First-principles data

With r2SCAN+D4, we obtain for Li<sub>2</sub>MgCuF<sub>6</sub> (No. 123) a net magnetic moment of 0.10 μB per atom.